MnNb5 (P4/mmm), +2% uniaxial strain along [100], other dimensions held
functional: MS-B86bl
average DOS within approximately ±0.2 eV of the Fermi level: 0.983 states/eV per atom

Mo3Nb (Immm)
functional: rSCAN
average DOS within approximately ±0.2 eV of the Fermi level: 0.487 states/eV per atom
Fermi-surface average of vF: 7.806 10⁵ m/s

AgCuTa (P4/nmm), -1.5% uniaxial strain along [100]
functional: SCAN
average DOS within approximately ±0.2 eV of the Fermi level: 0.372 states/eV per atom

CN2Ta3W (Imm2)
functional: revTPSS
average DOS within approximately ±0.2 eV of the Fermi level: 0.312 states/eV per atom

Ge3Ir2 (C2/c), on the lattice of Co2Ge3
functional: LAK
average DOS within approximately ±0.2 eV of the Fermi level: 0.195 states/eV per atom

Ag8Cu (C2/m)
functional: SG4
average DOS within approximately ±0.2 eV of the Fermi level: 0.254 states/eV per atom

Al4CoNb2 (Cm)
functional: DFT-PBEsol
average DOS within approximately ±0.2 eV of the Fermi level: 0.577 states/eV per atom
degree of spin polarisation around EF: -5.46 %
largest single-site spin moment (m_max): 0.414 μB

CdS2Sn (Amm2)
functional: rev-vdW-DF2
average DOS within approximately ±0.2 eV of the Fermi level: 0.166 states/eV per atom
Fermi-surface average of vF: 3.806 10⁵ m/s

Pt7Al (Fm-3m), at 2 GPa
functional: WC
remark: doubtful
average DOS within approximately ±0.2 eV of the Fermi level: 1.078 states/eV per atom

Cu4NbRh (F-43m)
functional: r2SCAN-L
average DOS within approximately ±0.2 eV of the Fermi level: 0.314 states/eV per atom

Ir7Ni (Fm-3m), +3% uniaxial strain along [110], other dimensions held
functional: DFT-r2SCAN
average DOS within approximately ±0.2 eV of the Fermi level: 0.846 states/eV per atom
degree of spin polarisation around EF: -10.63 %
largest single-site spin moment (m_max): 1.114 μB

Ag3HfPt2Sc2 (Amm2), at 5 GPa
functional: DFT-HSE06
average DOS within approximately ±0.2 eV of the Fermi level: 0.410 states/eV per atom